Crystal & Symmetry & Case & Functional & Remark & Result \\
\hline
gas-phase dissociative ionization e⁻ + GeCl2(NCMe) → GeCl2⁺ + MeCN + 2 e⁻ & - & NCMe: acetonitrile & ωB97M-V//ωB97X-D3(BJ) & not checked against measurements & thermochemical threshold at 0 K 10.61 eV \\
gaseous AlBr2 & - & name: aluminium dibromide & ωB97X-D3(BJ) & - & ZPE 0.058 eV \\
Ta_3 on the (101) surface of α-cristobalite SiO$_{2}$ bearing 4.9 F atoms per nm² & - & lowest heaped or upright form & r2SCAN+rVV10 & - & shortest Ta-Ta internuclear distance in the cluster 2.45 Å; distance to the nearest surface F atom 2.09 Å; q$_{B}$(cluster) 1.21 e; sum of the Hirshfeld spin moments of the cluster atoms 1.0 Bohr magnetons; adhesion energy relative to the free cluster frozen in its supported geometry (positive = bound) 2.13 eV \\
wurtzite GaN & P63mc & Al on Ga's site next to interstitial N, charge +2, spin 1/2, about C1 symmetry, nucleus: Ga with 4 N at 1.92 to 1.97 Å, 5.36 Å from the atom with the most spin & DD-PBE0 on HSE06 geometries & the isotropic part lacks core polarization & ⁶⁹Ga isotropic hyperfine coupling 8.51 MHz; ⁶⁹Ga anisotropic hyperfine parameter b (A∥ = a + 2b) 0.88 MHz \\
underdense amorphous InGaZnO$_{4}$ of density 5.53 g/cm³ & - & In atom (bonded to 5 O; 3.96 Å from the defect) at an O vacancy holding one H (charge +1; as H on metal; the missing O was bonded to 1 In and 2 Zn; nearest metals Zn at 1.5 Å, Zn at 1.6 Å, In at 2.5 Å, Ga at 2.9 Å and Zn at 3.4 Å) & r2SCAN meta-GGA & not checked against measurements; a learned potential made the glass; without the cell's charged background, about 0.2 eV higher per unit of positive charge; with the core hole its sign may differ & initial-state chemical shift of the In 1s binding energy from its mean in the defect-free film 0.15 eV; initial-state ΔBE(In 1s) vs. the same atom without the defect -0.06 eV \\
the gas-phase reaction SiH3(OPh) → SiH2 + phenol & - & - & ωB97M-V//PBE0-D3(BJ) & not checked against measurements & enthalpy of reaction at 298 K 303.8 kJ mol⁻¹; reaction free energy at 298 K and 1 bar 257 kJ mol⁻¹; reaction free energy at 500 K and 1 bar 224 kJ mol⁻¹; reaction free energy at 700 K and 1 bar 191 kJ mol⁻¹ \\
the aqueous oxidation of the Si-Ge bond of Si(GeH3)(OH)2-GeH3 (a cluster model of SiGe) by H2O2 with HF & - & 3 further explicit waters, etchant at 1 mol/L, its parts already together, multistep oxidation & LC-ωPBE-D3(BJ)/SMD//B3LYP-D4 & this method missed its lab check; ωB97M-V's barriers for Ge and SiGe are far above those from measured etch rates & free energy of activation ΔG$_{act}$ (25 °C, max. rise from reactants or any prior minimum) 111.0 kJ mol⁻¹; common logarithm of the transition-state theory (TST) rate per bond per second with 1 molar pre-associated etchant at 25 °C -6.7 \\
the gas-phase dissociative ionization e⁻ + CoH(CO)3 → CoH(CO)2⁺ + CO + 2 e⁻ & - & - & B2GP-PLYP-D3(BJ)//ωB97X-D3(BJ) & not checked against measurements; spin-contaminated & thermochemical threshold at 0 K 10.19 eV \\
bromine-passivated (2×1) reconstruction of the silicon (001) surface, outside the reaction site & - & reaction PH3(g) → PH2* + H* (dissociative adsorption) at the two atoms of one dimer (bare Si and bare Si), 2.36 nm² cell & transition-state theory on RPBE//r2SCAN+rVV10 & r2SCAN+rVV10 missed its lab check on barriers & log10[k(1000 °C)/s⁻¹], starting from the adsorbed state 10.5 \\
Al(CH$_{3}$CH(CH$_{2}$)CH$_{3}$)Br* → Al(CH$_{3}$CH(CH$_{2}$)CH$_{3}$)* + Br* on Al-terminated Al$_{3}$Ti(110) & - & - & harmonic transition-state theory on RPBE//rev-vdW-DF2 & - & 200 °C forward rate constant, log10(k/s⁻¹) 10.2; 300 °C forward rate constant, log10(k/s⁻¹) 10.6; 400 °C forward rate constant, log10(k/s⁻¹) 10.9; log10 of the reverse rate constant in s⁻¹ at 300 °C, per site at unit coverages 11.6 \\
bixbyite indium oxide & #206 & Li$_\text{In}$, charge -1, spin 1/2, on the In site with 6 O at a mean 2.19 Å, about C1 symmetry, nucleus: In with 6 O at 2.13 to 2.28 Å, 4.77 Å from the atom with the most spin & HSE06 hybrid DFT & this charge is never the stable one; the isotropic part lacks core polarization & principal ¹¹⁵In hyperfine coupling constant of smallest magnitude -32.6 MHz; A(¹¹⁵In) principal value (second largest in magnitude) -37.0 MHz; A(¹¹⁵In) principal value (largest in magnitude) -37.2 MHz \\
the reaction RhCl(PF3)2* → Rh(PF3)2* + Cl* on Si-terminated MnP-type RhSi(011) (axes b < a < c) & - & - & optB88-vdW//rev-vdW-DF2 & the same calculation in rev-vdW-DF2 missed its lab check; the barrier may be too low, as DFT didn't follow the whole path; it probably has a faster way to split & activation barrier relative to the adsorbed reactant 0.52 eV; transition-state energy referenced to the vapour-phase reactant -3.36 eV \\
CoAl & Pm-3m & free-standing 0.4 nm thick (110) film, 2 atomic layers, 300 K, current along [001] & RPBE on rescaled PBEsol geometries & not checked against measurements; functionals differ widely on its moments & ballistic conductance per unit width 7.81 G₀/nm; G$_{ballistic}$/A 1.49 ×10¹⁵ S/m²; area-normalized ballistic conductance relative to bulk 3.19; relative conductivity σ/σ$_{bulk}$ (constant-τ approximation, same τ for both) 3.03; percentage of ballistic conductance carried by majority-spin electrons 44 % \\
rhombohedral BaTiO3 & R3m & interstitial As, with the pure elements as reservoirs & r2SCAN with HSE06 band edges & a lower state may be missing; not checked against measurements & formation energy with the Fermi level at midgap 4.11 eV; defect charge state q (E$_{F}$ at midgap) 3 e \\
zinc-blende Si$_{0.5}$Ge$_{0.5}$ & - & V$_\text{Ge}$-V$_\text{Si}$ pair, an ordered alloy, charge -2, spin 1, about Cs symmetry, nucleus: Si with 3 Ge at 2.47 to 2.62 Å and 2 Si at 2.77 to 2.79 Å, 4.33 Å from the atom with the most spin & r2SCAN on HSE06 geometries & rough, as it's sensitive to the k-mesh; the isotropic part lacks core polarization & ²⁹Si isotropic hyperfine coupling constant -54.2 MHz; anisotropic ²⁹Si hyperfine constant b (A∥ = a + 2b) -0.59 MHz \\
non-crystalline In–Ga–Zn oxide with [In]:[Ga]:[Zn] = 2:1:1 & - & In atom (with a share of the trapped electrons; neighbours O at 2.11, 2.18, 2.18 and 2.30 Å; nearest metal In at 2.89 Å; 2.71 Å from the defect) at interstitial H (charge -1; as a hydroxyl; nearest metals Ga at 2.4 Å, Ga at 2.7 Å, In at 2.7 Å, Ga at 2.8 Å and Ga at 3.1 Å) & LAK on r2SCAN geometries & such values missed their lab check, which had only other elements; a learned potential made the glass; the structure isn't a minimum in HSE06; it may ionize in a larger cell; metals trap two of the electrons, and in HSE06 such forms are almost never as stable as charge +1 & C_Q (e²qQ/h) of ¹¹⁵In 264 MHz; asymmetry parameter η of the electric field gradient tensor 0.47 \\